SevenNet-l3i5 (machine-learned potential) predicts that K2SnBr6 [P2_1/c] (-1.5% biaxial strain in the (001) plane, other dimensions held) (remark: doubtful: it relaxed to a cell whose proportions differ from the given one's by over 8%) has an elastic strain energy of 0.565 meV/atom and a mean biaxial stress (tension positive) of -0.177 GPa.
SevenNet-0 (machine-learned potential) predicts that In4O4SeS [P-6m2] (+1% biaxial strain in the (0001) plane, other dimensions held) has an elastic strain energy of 2.496 meV/atom and a mean biaxial stress (tension positive) of 2.461 GPa.
LDA gives rock-salt LiCl [Fm-3m] (+3% biaxial strain in the (111) plane) an elastic strain energy of 6.958 meV/atom and a mean biaxial stress (tension positive) of 2.314 GPa.
SevenNet-0 (machine-learned potential) gives FeB-type TiSi (-3.6% uniaxial strain along [010], other dimensions held) an elastic strain energy of 13.12 meV/atom and a tension-positive uniaxial stress of -8.321 GPa.
r²SCAN gives MgNiFe4O8 [R3m] (-1.6% biaxial strain in the (0001) plane) (remark: not the ground state; doubtful) an elastic strain energy of 5.802 meV/atom.
GFN1-xTB (tight binding) gives In2PAs [P-4m2] (+4.5% uniaxial strain along [001]) an elastic strain energy of 6.759 meV/atom and a tension-positive uniaxial stress of 1.863 GPa.
PET-MAD-S 1.6 (machine-learned potential) predicts that AlBN2 [P3m1] (+2.25% shear strain between [1-100] and [11-20]) has an elastic strain energy of 1.741 meV/atom and a τ of 3.020 GPa.
GGA-PBE predicts that Nb2AsP3 [Cm] (-1.5% uniaxial strain along [001]) has an elastic strain energy of 2.859 meV/atom and a tension-positive uniaxial stress of -3.612 GPa.